According to PBEsol, the neutral nitrogen interstitial (N(i)) in rhombohedral Sb [R-3m, No. 166] (32-atom simulation cell, -2% equibiaxial strain parallel to (0001)) has a largest displacement of a host atom of 0.669 Å.